Computed values

TlCdFCl2 in P21/m, monoclinic
functional: r²SCAN+rVV10
calculated Eg (direct): 4.081 eV

Pb3Sn2SeTe4 in R-3m, rhombohedral, +1.6% biaxial strain parallel to (11-20), zero out-of-plane strain
functional: hybrid DFT (HSE06)
calculated Eg (direct): 0.755 eV
E_strain: 5.300 meV/atom
direction-averaged in-plane stress σip (positive for tension): 1.569 GPa